formula	space group	theory	remark	E_form [eV atom⁻¹]
tetragonal EuIn2Ir4Ge4	I-42m	DFT-r2SCAN	-	-0.56
Ba4CuAu2	C2/m	PBEsol+D3(BJ)	doubtful: it includes the strain energy of another functional's geometry	-0.25
trigonal PtCuAl	P-3m1	DFT-PBEsol	-	-0.63
tetragonal Ti2Pd2GaSb	I-42d	DFT-HSE06	doubtful: it includes the strain energy of another functional's geometry	-0.73
Ti2NbAl9	Immm	DFT-PBEsol	-	-0.42
ilmenite-type MgSnO3	R-3	DFT (LDA)	doubtful: it includes the strain energy of another functional's geometry	-2.44
tetragonal Ca2MgInO	P4/mmm	SevenNet-0 (machine-learned potential)	doubtful: it relaxed to a cell whose proportions differ from the given one's by over 8%	-1.31
NaLiRu2O4	Fdd2	DFT-r2SCAN	-	-1.29